formation of Mo(HI)(NH)I* from Mo(NH2)I2* on the Mo/N-terminated (001) surface of β-Mo2N; rev-vdW-DF2 (remark: this method missed its lab check; the program warned about an electronic state; the barrier may be far too high, as the path may not begin at the reactant's lowest pose; only an estimate, as no saddle converged); transition-state energy relative to the adsorbed reactant 2.77 eV
strontium–lutetium neutral-atom pair in isolation, lowest electronic state found, spin-unrestricted; scalar-relativistic CCSD(T) (remark: less sure, as one determinant describes the pair poorly; unlike r2SCAN's); number of spin-up minus spin-down electrons with the atoms 0.5 Å apart 1
c-boron nitride, point defect V_{B}, charge -1, spin 1, about Cs symmetry, nucleus: N with 4 B at 1.56 to 1.58 Å, 2.44 Å from the atom with the most spin, mean of 2 alike; DFT-HSE06; p contribution to the site's PAW-sphere spin magnetisation 0.028 electrons
step in which adsorbed Al(CH3)2ClF and adsorbed TiF3 react to give adsorbed Ti(CH3)F3 and adsorbed Al(CH3)ClF on Al-terminated Al3Ti(110); rev-vdW-DF2; Al-C bond length in the transition state (breaking bond) 3.15 Å; r(C···Ti) of the newly forming bond in the transition structure 2.16 Å; magnitude of the imaginary vibrational wavenumber at the saddle point, slab kept rigid 102 cm-1; net QTAIM charge on the adsorbate in the transition state -1.79 e; ZPE difference between transition state and initial state -0.01 eV
diamond cubic elemental silicon, point defect Tc_{Si}, charge 0, spin 1/2, about D2d symmetry, nucleus: Si with 3 Si at 2.36 Å and 1 Tc at 2.37 Å, 2.37 Å from the atom with the most spin, mean of 4 alike; DFT-HSE06; net unpaired spin inside the atomic Voronoi polyhedron -0.015 electrons; spin-up minus spin-down s occupation in the atom's PAW sphere -0.005 electrons; p contribution to the site's PAW-sphere spin magnetisation -0.017 electrons; integrated d spin density inside the atomic PAW sphere 0.005 electrons
cubic diamond (carbon), point defect V_{C}, net spin 3 μB at charge -1 and 2 μB at charge -2; HISS + one-dimensional multiphonon theory with HSE06 coupling (remark: from an extrapolated curve; other routes probably dominate; such values missed their lab check badly, and real capture can be far faster); direct multiphonon electron capture cross-section at 300 K, charge state -1 3.5e-22 cm²
C at a symmetric tilt GB (Σ11, GB plane (113), rotation axis [1-10]) in Mo (bcc), interstitial, 1.01 solute atoms per nm²; DFT-r2SCAN; minimum C-Mo distance 2.12 Å; QTAIM (Bader) atomic charge of the C solute -1.55 e; change in grain boundary normal expansion with respect to the clean boundary 0.02 Å
a parallel bilayer of H-MoTe2 sliding from AbA BcB to AbA CaC stacking, under a vertical pressure of 8 GPa, sites lettered from the bottom, anions in capitals; rev-vdW-DF2 (remark: not checked against measurements); in-plane lattice constant held at the single-layer value 3.523 Å; change in the vacuum-to-vacuum electric potential difference, top minus bottom 257.2 mV; switchable out-of-plane polarization P_2D (half the absolute change in dipole per area) 1.138 pC/m; C11 component of the monolayer's 2D stiffness tensor 88.5 N/m; C12 component of the monolayer's 2D stiffness tensor 19.6 N/m
gas-phase dissociative electron attachment e⁻ + SiMe2(OEt)2 → SiMe2(OEt) + OEt⁻; PBE0-D3(BJ)//ωB97X-D3(BJ) (remark: not checked against measurements); 0 K thermochemical limit for the reaction 3.39 eV
aluminum–tin neutral-atom pair in isolation, lowest electronic state found, head-on collision, by centre-of-mass energy; scalar-relativistic LDA (remark: not checked against measurements); distance of closest approach at 1000 eV 0.535 Å
wurtzite GaN with Zn on 8.33% of the cation sites and Ti on 8.33% of the cation sites, (0001) film at +2% biaxial strain, one quasi-random Ga40Zn4Ti4N48 cell; r²SCAN+rVV10; mean basal-plane Born effective charge of N (⊥ c) -2.71 e; mean Z*zz of N (z ∥ c) -2.89 e
β-gallium sesquioxide, point defect Mn_{Ga}, charge 0, spin 2, on the Ga site with 6 O at a mean 2.00 Å, about C1 symmetry, nucleus: O with 3 Ga at 1.84 to 2.03 Å and 1 Mn at 2.21 Å, 2.21 Å from the atom with the most spin; r²SCAN on HSE06 geometries (remark: in a test radical the isotropic part was over 25% off the all-electron value); isotropic part of the ¹⁷O hyperfine tensor -14.1 MHz; anisotropic ¹⁷O hyperfine coupling constant b (A∥ = a + 2b) -2.53 MHz